Calculated properties

Crystal & Symmetry & Case & Method & E$_{ads}$ of CO (HSE06) [eV] \\
\hline
ScSbSe$_3$ & C2/c & (110) surface plane, slab: large & the study of adsorption in HSE06 (starting from r2SCAN+rVV10's structures) & -0.39 \\